1. WV5N3 [P3m1]: HSE06 hybrid DFT volume 10.5 Å³/atom
2. hexagonal Mn3Ge [P63/mmc], -2.25% uniaxial strain along [0001], other dimensions held: OFR2 density of states within about 0.2 eV of the Fermi level 0.651 states/eV per atom, spin polarisation near the Fermi level -25.04 %, largest spin moment on one atom 3.141 μB; vs observed: unstrained Mn3Ge (D0_19, P63/mmc): ordered moment 2.4 μB (for Mn, 77 K, composition Mn3.4Ge)
3. awaruite (Ni3Fe), uniaxially strained by -1% along [110]: DFT (PBEsol) theoretical band gap 0.00 eV
4. AgCdIrH6 [F-43m]: r2SCAN meta-GGA hole mass (harmonic mean over directions) 0.987 m_e
5. Ti2W5 [R-3m]: r2SCAN meta-GGA (remark: without LO-TO splitting) top optical phonon 279 cm-1
6. Mg3CdSe4 [R-3m], lattice fixed to that of Mg3ZnSe4: r2SCAN meta-GGA static permittivity 16.7
7. Ti2CuAl3 [R-3m], +2.25% biaxial strain in the (11-20) plane, other dimensions held: MACE-MPA-0 (machine-learned potential) lowest optical phonon at the zone centre (negative if imaginary) 79.99 cm⁻¹
8. Al3P2As [P3m1], uniaxially strained by -0.75% along [1-100]: DFT (PBEsol) lowest optical phonon at the zone centre (negative if imaginary) 73.48 cm⁻¹, mean lattice thermal conductivity at 300 K 44.55 W/(m K), lattice thermal conductivity across the c axis at 300 K 50.28 W/(m K), lattice thermal conductivity along the c axis at 300 K 33.08 W/(m K), mean lattice thermal conductivity at 300 K with a single isotope of each element 44.55 W/(m K)
9. InAl5P6 [C222]: HSE06 hybrid DFT lowest optical phonon at the zone centre (negative if imaginary) 95.42 cm⁻¹
10. RbTlIn2Cl4 [P2/m], +3.6% biaxial strain parallel to (010), zero out-of-plane strain: DFT (PBEsol) energy relative to the unstrained cell 11.16 meV/atom, mean in-plane stress, positive in tension 1.415 GPa
11. Y4Sc [I4/m]: r2SCAN meta-GGA resistivity times mean free path, ρλ (along c) 10.56 10⁻¹⁶ Ω m²
12. FrK3Br4 [Cmmm], lattice fixed to that of FrK3Cl4: HSE06+BSE refractive index at 589 nm with excitons 1.849